{"compound": "cubic calcium metagermanate perovskite", "method": "HISS", "computed band gap [eV]": 4.12}
{"compound": "Hf₂CuIn (100) surface", "space_group": "No. 139", "system": "6.6 Å film", "method": "HSE", "computed band gap [eV]": 0.00}
{"compound": "La₂CuSi₂ (010) surface", "space_group": "No. 12", "system": "4.2 Å film", "method": "HSE", "computed band gap [eV]": 0.00}
{"compound": "willemite-type zinc germanate", "method": "r²SCAN+D3(BJ)", "computed band gap [eV]": 2.76, "experiment": "band gap = 4.6 eV (willemite)"}
{"compound": "HfZrN₂O", "space_group": "No. 107", "method": "HSE", "computed band gap [eV]": 2.85}
{"compound": "BaCaMgMoO₆", "space_group": "No. 216", "method": "r²SCAN", "computed band gap [eV]": 2.43}
{"compound": "V₄Cr₂Mn₃", "space_group": "No. 164", "method": "HSEsol", "computed band gap [eV]": 0.00}
{"compound": "InSbTe2", "space_group": "R-3m", "system": "(10-10) surface, 5.1 Å film", "method": "HISS", "computed band gap [eV]": 0.00}
{"compound": "Ti₂Nb₃N₅", "space_group": "No. 12", "method": "r²SCAN", "computed band gap [eV]": 0.00}
{"compound": "TiCoGa₂", "system": "(001)-cut slab, about 9 Å thick (on the ordered crystal's own axes), with Al for the outermost Ga", "method": "r²SCAN", "computed band gap [eV]": 0.00}
{"compound": "ordered Hg₀.₂Zn₀.₈S₀.₄Te₀.₆ (010) surface", "space_group": "No. 8", "system": "8.3 Å film", "method": "vdW-DF3-opt1", "computed band gap [eV]": 1.48}
{"compound": "BaSrW2O8", "space_group": "I-4m2", "system": "(100) surface, 3.9 Å film", "method": "HISS+SOC", "computed band gap [eV]": 6.88}